Simulation summary

| formula | space group | case | functional | result |
|---|---|---|---|---|
| AgInSn | P3m1 | - | DFT (PBE) | lattice constant a 3.385 Å; lattice constant c 7.268 Å; density 7.862 g/cm³; mean distance to the nearest neighbour 2.995 Å; shortest distance between two atoms 2.985 Å |
| HfCd | - | thin film exposing the (110) face, about 9 Å thick ({100} on the underlying cubic axes) | DFT (PBEsol) | lattice constant a 4.277 Å; lattice constant b 9.041 Å; mean distance to the nearest neighbour 2.966 Å; height between the outermost atoms 6.299 Å |
| 2H-MoSe2 | - | Nb-for-Mo substitution, under +3.6% of biaxial strain in the (0001) plane, 1 in 8 | rev-vdW-DF2 | lattice constant a 3.396 Å; lattice constant c 12.76 Å; mean distance from the doped site to its 6 nearest neighbours 2.591 Å; change in volume per atom -0.611 % |
| Pd2Ni2AuIn5 | Pm | Mg substituting for In (next to 1 Au, 5 In, 3 Ni and 2 Pd), 10% Mg | DFT (PBEsol) | lattice constant a 5.387 Å; lattice constant b 4.359 Å; lattice constant c 7.708 Å; mean distance from the doped site to its 11 nearest neighbours 2.889 Å; change in volume per atom -0.601 % |
| SnHfO4 | Cmmm | - | r2SCAN meta-GGA | lattice constant a 6.768 Å; lattice constant b 6.819 Å; lattice constant c 3.197 Å |
| SnGe7 | I-42m | Mn substituting for Sn, 1 in 4 | DFT (PBE) | lattice constant a 5.875 Å; lattice constant c 11.57 Å; mean distance from the doped site to its 4 nearest neighbours 2.463 Å; change in volume per atom -1.615 % |
| Pt4Ni4Ge3Si5 | Pm | - | DFT (PBEsol) | lattice constant a 5.391 Å; lattice constant b 3.505 Å; lattice constant c 11.75 Å |
| Pt10AuAlP2 | Pmmm | - | DFT (PBE) | lattice constant a 3.910 Å; lattice constant b 7.088 Å; lattice constant c 7.901 Å |
| ZrTiO4 | I-4m2 | In-for-Ti substitution, 1 in 5 | DFT (PBE) | lattice constant a 3.955 Å; lattice constant c 10.38 Å; mean distance from the doped site to its 6 nearest neighbours 2.158 Å; change in volume per atom 3.023 % |
| InGaTe2 | R-3m | Sn substituting for Ga, 1 in 7 | r2SCAN meta-GGA | lattice constant a 4.332 Å; lattice constant c 20.94 Å; mean distance from the doped site to its 6 nearest neighbours 3.093 Å; change in volume per atom 2.000 % |
| Au6CdZrSe6 | R3 | - | DFT (PBEsol) | lattice constant a 7.711 Å; lattice constant c 19.75 Å; density 9.107 g/cm³; mean distance to the nearest neighbour 2.516 Å; mean distance from Se to its 3 nearest neighbours 2.563 Å |
| InB3P2Sb2 | Pm | Se-for-Sb substitution (3-fold site), 25% Se | DFT (PBE) | lattice constant a 5.553 Å; lattice constant b 3.296 Å; lattice constant c 8.258 Å; mean distance from the doped site to its 2 nearest neighbours 2.028 Å; change in volume per atom -0.761 % |